Calculated properties

low-density a-InGaZnO4 (ρ = 5.24 g/cm³), In atom (neighbours O at 2.02, 2.09, 2.12, 2.19 and 2.21 Å; nearest metal In at 3.17 Å; 4.44 Å from the defect) at an O vacancy holding one H (charge 0; as H on metal; the missing O was bonded to 1 In and 2 Zn; nearest metals Zn at 1.6 Å, Zn at 2.0 Å, In at 2.1 Å, Zn at 3.8 Å and In at 4.0 Å) by r2SCAN meta-GGA (remark: not checked against measurements; a learned potential made the glass; it may ionize in a larger cell; this method's Ga and In couplings were 30 to 70% too small in two measured radicals; the isotropic part lacks core polarization; this form is never the stable one in HSE06) → ¹¹⁵In isotropic hyperfine coupling constant 148 MHz, weakest principal hyperfine coupling to the indium-115 nucleus 147 MHz, ¹¹⁵In A-tensor principal value (middle by absolute value) 148 MHz, largest-magnitude eigenvalue of the In-115 hyperfine matrix 150 MHz
hydroxylated monoclinic HfO2(-111), with 2.3 terminal OH and 2.3 bridging OH per nm², Si atom (bonded to 2 H and 2 N, and to O of the surface) of intact adsorbed SiH2(NEt2)2, coverage 0.57 per nm² by HSE06 ΔSCF on r²SCAN+rVV10 geometries (remark: not checked against measurements) → core-electron binding-energy shift, Si 2p3/2, relative to Si bonded to 2 H and 2 N in SiH2(NEt2)2 gas -0.39 eV
gaseous SiMe2F, name: fluorodimethylsilicon by binary-encounter-Bethe (BEB) theory on G0W0 levels//ωB97X-D3(BJ) (remark: this method missed its lab check) → maximum total electron-impact ionization cross section 10.4 Å²
4H-SiC (P63mc), complex of Al incorporated on the Si sublattice and N incorporated on the C sublattice, minimum-energy configuration at every charge state by DD-r²SCAN (remark: not checked against measurements) → V_rel (q = 0) 0.4 Å3, slope of the defect formation energy versus biaxial strain in the (001) plane (tensile positive) for charge state 0 -22 meV/%, strain sensitivity of the defect formation energy under [100] uniaxial tensile stress, signed minimum over orientations (q = 0) -11 meV/%, dE_f/dε for uniaxial stress ∥ [100] (ε > 0 in tension, q = 0, max. over orientations) -5 meV/%
surface step HCOOH* → HCO* + OH* on Mo (110) precovered by 2.3 (EtCp) per nm², 1.75 nm² of surface per periodic cell by r²SCAN+rVV10//rev-vdW-DF2 (remark: the same calculation in rev-vdW-DF2 missed its lab check on clean surfaces' barriers; any barrier to entering the layer is left out) → apparent activation barrier, referenced to the gas-phase reactant -1.49 eV
the first transition state in the aqueous cleavage of the Zr-O bond of Zr(OSiH3)2(OH)-OSiH3 (a cluster model of a silicate of Zr) by HF2⁻, 3 further explicit waters, etchant at 1 mol/L, a path on which the metal first binds the new group; at this point: Zr-F forms and Zr-O breaks by B3LYP-D4/C-PCM → Zr–O(leaving group) distance 2.001 Å, magnitude of the imaginary wavenumber 114 cm⁻¹, length of the forming Zr–F bond 2.670 Å, angle between the forming bond and the leaving-group bond 73 degrees
Ru (Fm-3m), in compression along [100], other stresses relaxed by r2SCAN meta-GGA (remark: run without spin, though a magnetic state lies lower at the highest stress) → minimum Christoffel stiffness over all directions and polarizations (8% strain in compression) 142.2 GPa
the gas-phase protolysis SiF3OH + H2O → SiF2(OH)2 + HF by ωB97X-D3(BJ) → S(TS) − S(separated reactants) at 298 K and 1 bar on the singlet spin surface -163.9 J/(mol K), zero-point energy correction to the activation enthalpy from separated reactants (singlet pathway) 4.5 kJ mol⁻¹
Si vacancy decorated with 3 H atoms near the interface of Si4O5N2 on Si(001), d_int = 1.0 Å (in Si, from interface #1) by HISS (remark: one site in one model; one charge is only metastable; includes a wider rearrangement of the stack; its depth differs with its charge; the same calculation in HSE06 missed its lab check) → Fermi energy relative to the Si VBM at which charge states +3 and +2 are equally stable -1.19 eV
amorphous In-Ga oxide (In:Ga = 1:5), O atom (bonded to 1 In and 2 Ga at 1.91 to 2.16 Å), defect-free, quenched sample 8 by r²SCAN with semicore states (remark: such values missed their lab check; a learned potential made the glass) → ¹⁷O quadrupole coupling constant (C_Q) 5.34 MHz
RuAl/Hf0.5Zr0.5O2/RuAl capacitor (polar Pca2_1 (001) film, (110) electrodes, short-circuited), 8 cation planes thick, ordered alloy, CsCl-type RuAl strained to fit the film, abrupt single-domain model, polarization counted from cubic fluorite, with 1/2 O removed and 1/2 N added for each outermost cation at its top interface, polarized toward the top interface, at the interface that the polarization points away from by r²SCAN+rVV10 (remark: not checked against measurements) → areal density of O(film)–Al(electrode) contacts 7.6 per nm², shortest contact distance between film O and electrode Al atoms 1.82 Å, average O(film)–Al(electrode) bond length 1.86 Å, areal density of O(film)–Ru(electrode) contacts 11.4 per nm², shortest contact distance between film O and electrode Ru atoms 2.14 Å, average O(film)–Ru(electrode) bond length 2.22 Å
T-phase (P42/nmc) Hf0.5Zr0.5O2 (101) film with 6 layers of metal ions and vacuum on both sides, indexed on a 3.6 × 3.6 × 5.2 Å cell, Hf and Zr in alternate planes, with 2 H2O taken up on each face, doped with 1 La for Hf and 1 interstitial H per 45 Å² cell, dopants in the outermost cation layer at the face with the higher vacuum level before doping by r²SCAN on r²SCAN+rVV10 geometries (remark: not checked against measurements) → dopant formation energy with H2O and hexagonal La2O3 as sources and monoclinic HfO2 as sink -1.656 eV per La